Computed values

At the DFT-HSE06 level, CsCu3O2 [P63/mmc] shows a theoretical VBM–CBM gap of 2.55 eV.
At the DFT-r2SCAN level, Zr2FeAl3 [No. 194] shows a maximum atomic magnetic moment μ_max of 2.65 Bohr magnetons, a saturation magnetic polarisation J_s of 0.00 T, an absolute value of the spin polarization at E_F of 0.0 % and an energy change from FM to the most stable non-FM ordering of -115.3 meV per magnetic atom.
At the r2SCAN+rVV10 level, barium bromoiodide [No. 189] shows a net magnetization of 0.00 μB per atom.
At the DFT-r2SCAN level, β-MoO3 [P21/c] shows a heat of formation of -2.07 eV per atom. Measurements on MoO3 (orthorhombic, Pnma) find a formation enthalpy of -1.93 eV/atom (298 K).
According to DFT-r2SCAN, LiNiGe [F-43m] has a volume per atom of 14.2 Å³/atom.
At the r2SCAN+rVV10 level, NbNF [No. 59] shows a net magnetization of 0.00 μB per atom.
According to r2SCAN+U, Li2NiMoO4 [No. 15] has a heat of formation of -1.91 eV per atom.
At the DFT-r2SCAN level, Mn3InO4 [No. 215] shows a maximum atomic magnetic moment μ_max of 3.97 Bohr magnetons, a saturation magnetic polarisation J_s of 0.00 T, an absolute value of the spin polarization at E_F of 0.0 % and an energy change from FM to the most stable non-FM ordering of -173 meV per magnetic atom.